When the reaction N-SiH2(NMe2)* + NH3 → N-SiH2(NH2)* + HNMe2 (co-reactant's ligand exchange; following N-H* + SiH2(NMe2)2 → N-SiH2(NMe2)* + HNMe2; the grafted Si is bonded to one NH of the surface) on β-Si3N4(0001) with NH2 at 6.0 × 10¹⁴ cm⁻² and NH at 6.0 × 10¹⁴ cm⁻² (1.50 nm² supercell) is calculated with HSE06-D3(BJ)//r2SCAN+rVV10 with a CCSD(T) cluster correction (remark: not checked against measurements), the adsorption energy before reaction (negative if bound) is -0.27 eV, the reaction energy (from the separated reactants to the separated products) is 0.13 eV, the reaction energy (from the separated reactants to the adsorbed products, before desorption) is -0.11 eV and the desorption energy of the gaseous product is 0.24 eV.
When SiH2(OH)-SiH3 + CH3CO3H + HF in water, oxidation at the Si-Si bond (cluster model of silicon) (multi-step oxidation pathway, 3 extra explicit waters, 1 mol L⁻¹ pre-associated etchant) is calculated with PBE0-D3(BJ)/SMD//B3LYP-D4 (remark: this method missed its lab check), the Gibbs energy barrier at 25 °C (largest rise from the reactants or any minimum reached first) is 71.2 kJ/mol and the log10 of the Eyring rate per bond in s⁻¹ (25 °C, 1 mol/L of preassociated etchant) is 0.3.
When a C atom (in CH3N; bonded to 3 H and N) of the adsorbed product of the step NMe2* → NMe* + CH3* (earlier: NMe2 is adsorbed alone) on bare Rh(111) (coverage 1.01 per nm²) is calculated with r2SCAN+rVV10 (remark: the product may have lower forms), the bond length C-H is 1.09 Å, the bond length C-N is 1.45 Å and the height above the adsorbate-free surface's top heavy atom is 2.7 Å.
We ran r2SCAN+rVV10//rev-vdW-DF2 on the reaction Ti(N(CH3)2)2Cl2* → Ti(CH3NCH2)(N(CH3)2)Cl2* + H* on Al-terminated Al3Ti(110) precovered with 7.1 CH3 per nm² (surface cell area 1.4 nm²) (remark: the same calculation in rev-vdW-DF2 missed its lab check on clean surfaces' barriers; the layer has a lower arrangement that the search missed; the program warned about an electronic state; the search may have missed a lower arrangement of the layer; the layer is metastable; it binds differently on the clean surface) and found that its energy of the transition state less that on the clean surface, both relative to the gas is 2.06 eV.
When an O atom (neighbours Ga at 1.86 Å (which has 4 O), Ga at 1.88 Å (4 O), Zn at 1.95 Å (4 O); 2.94 Å from the defect) at an O vacancy (charge +2; the missing O was bonded to 2 Ga and 1 Zn; nearest metals Ga at 2.3 Å, Ga at 2.5 Å, Ga at 2.6 Å, Zn at 3.1 Å and Ga at 3.4 Å) in amorphous Ga-Zn oxide (Ga:Zn = 2:1) (1 eV broadening, energy scale calibrated to ZnO's measured peak) is calculated with LAK with a full core hole on r2SCAN geometries (remark: not checked against measurements; a learned potential made the glass), the peak cross-section of the O K-edge absorption (1st of 3 peaks) is 0.98 Mb, the peak cross-section of the O K-edge absorption (2nd of 3 peaks) is 0.80 Mb and the peak cross-section of the O K-edge absorption (3rd of 3 peaks) is 0.97 Mb.
When an O atom (neighbours In at 2.09 Å (which has 5 O), In at 2.10 Å (5 O), In at 2.27 Å (6 O), In at 2.34 Å (5 O); 2.43 Å from the defect) at an O vacancy holding one H (charge -1; as H on metal; the missing O was bonded to 4 In; nearest metals In at 2.0 Å, In at 2.2 Å, In at 2.3 Å, In at 2.4 Å and Zn at 3.3 Å) in amorphous indium zinc oxide with an atomic In:Zn ratio of 5:1 is calculated with HSE06 on r2SCAN geometries (remark: such values missed their lab check; a learned potential made the glass; it may ionize in a larger cell; metals trap two of the electrons, and in HSE06 such forms are almost never as stable as charge +1), the quadrupole coupling C_Q of ¹⁷O is 2.25 MHz and the field-gradient asymmetry η is 0.03.
We ran harmonic transition-state theory on RPBE//rev-vdW-DF2 on the reaction Ru(dmpd)2* → Ru(CH3C(CH)CHC(CH2)CH3)(dmpd)* + H* on Ru(0001) precovered with 0.6 dmpd per nm² (1.59 nm² cell, dmpd: 2,4-dimethylpentadienyl) (remark: any barrier to entering the layer is left out; may be too fast, as any rise to the separated fragments isn't counted) and found that its log10 of the reaction probability per collision from the gas (300 °C, if the layer doesn't block it) is -18.0.
We ran HSE06 on an O vacancy with added NH near the interface of monoclinic HfO2(001) on amorphous SiO2 (6.2 Å into the amorphous SiO2 from interface 1) (remark: one site in one model) and found that its net spin moment (charge state 0) is 0.00 μB.
When the recoil ejection of O from the surface of chlorinated m-HfO2(-111) with 2.3 singly coordinated and 6.9 bridging Cl per nm² (outward normal impulse on the oxygen atom, bound to the surface via 4 hafnium neighbors and recessed 3.14 Å from the highest atom, 1.31 nm² simulation cell at 0 K) is calculated with r2SCAN molecular dynamics (remark: not checked against measurements; it probably has to squeeze past another atom; from the kinematics of one elastic head-on hit from behind, so not a sputtering threshold), the minimum He ion energy to give the threshold recoil is 21.0 eV, the minimum Ne ion energy to give the threshold recoil is 13.6 eV, the minimum Ar ion energy to give the threshold recoil is 16.4 eV, the minimum Kr ion energy to give the threshold recoil is 25.0 eV, the minimum Xe ion energy to give the threshold recoil is 34.7 eV and the minimum electron energy to give the threshold recoil is 90.0 keV.
We ran HSE06 on Li on Ga's site next to Sn on Ga's site in β-Ga2O3 in C2/m (charge +1, spin 1, on the Ga site with 4 O at a mean 1.84 Å and the Ga site with 6 O at a mean 2.00 Å, about Cs symmetry, nucleus: Ga with 6 O at 1.93 to 2.07 Å, 2.01 Å from the atom with the most spin, mean of 2 alike) (remark: the isotropic part lacks core polarization) and found that its principal ⁶⁹Ga hyperfine value (smallest in size) is -28.5 MHz, its principal ⁶⁹Ga hyperfine value (middle in size) is -28.8 MHz and its principal ⁶⁹Ga hyperfine value (largest in size) is -29.6 MHz.
We ran r2SCAN+rVV10 on a free-standing (111) film of 6 cation layers cut from polar orthorhombic (Pca21) ZrO2 (polar axis c, with 1 × (OH⁻ added on the positive face and H⁺ added on the negative face), doped with 2 Gd for Zr and 1 O vacancy per 46 Å² cell, dopants in the middle layers) (remark: not checked against measurements; the doped film is only metastable; sensitive to the arrangement of H; its sign can depend on which middle layer the dopants took) and found that its change on doping in the vacuum-level step (polarization's positive face minus polarization's negative face) is 0.55 eV.
We ran optB88-vdW//rev-vdW-DF2 on hydrogen transfer to the surface (SiH3CH3* → SiH2CH3* + H*) on Si-terminated C54-TiSi2(111) with an initial Cl adatom density of 10.3 nm⁻² (surface cell area 1.36 nm²) (remark: the same calculation in rev-vdW-DF2 missed its lab check on clean surfaces' barriers; the layer has a lower arrangement that the search missed; the barrier may be too high, as the path starts above the reactants' lowest state; the surface itself rearranges; counts from the reactant's rearranged layer; the top may be too high, as its layer is in a higher form than the reactant's; may include a further rebuilding of the surface) and found that its energy of the transition state relative to the gas-phase reactant is 1.31 eV.